1. (01-12)-oriented ScSbS3 surface (space group R3c): DFT (r2SCAN) surface energy 0.40 J/m^2
2. (10-1)-oriented Ga3Si6P3N16 surface (space group P1): DFT (r2SCAN) (remark: may be polar) surface energy 2.36 J/m^2
3. (0001)-oriented gamma-germanium monoselenide surface: r²SCAN+rVV10 surface energy 0.15 J/m^2
4. (110)-oriented Be2CoSi3 surface (space group I4cm), treated as non-magnetic: DFT (r2SCAN) surface energy 0.81 J/m^2
5. (01-12)-oriented Sn6Co4Te3S3 surface (space group R-3), treated as non-magnetic: DFT (r2SCAN) (remark: may be polar) surface energy 0.85 J/m^2
6. (001)-oriented Cu3Ge15O26 surface (space group Pm): DFT (r2SCAN) surface energy 0.29 J/m^2
7. (0001)-oriented Ag5Br2Cl4 surface (space group R-3m): r²SCAN+rVV10 surface energy 0.15 J/m^2
8. (0001)-oriented Hf3YKCN4 surface (space group R-3m): DFT (r2SCAN) (remark: may be polar) surface energy 0.82 J/m^2
9. (0001)-oriented Cu2Nd14P6S7 surface (space group P63/mmc): DFT (r2SCAN) surface energy 1.39 J/m^2
10. (011)-oriented Al3Y3La3LiSe14 surface (space group P1): r²SCAN+rVV10 surface energy 0.70 J/m^2
11. (100)-oriented SnGaInBeAs4 surface (space group I-4): DFT (r2SCAN) surface energy 0.87 J/m^2
12. (113)-oriented Al5MgSc2 surface (space group P4/mmm): r²SCAN+rVV10 surface energy 1.64 J/m^2
13. CsNaY2In(O2)F9 (space group Amm2), (102) surface: r²SCAN+rVV10 surface energy 0.68 J/m^2
14. (010)-oriented BPH4 surface (space group Pmn21): r²SCAN+rVV10 surface energy 0.11 J/m^2
15. (11-2)-oriented Sn2Ti2Cd3CaO12 surface (space group P1): DFT (r2SCAN) surface energy 1.22 J/m^2
16. TaAu2 (space group I4/mmm), (001) surface: r²SCAN+rVV10 surface energy 1.83 J/m^2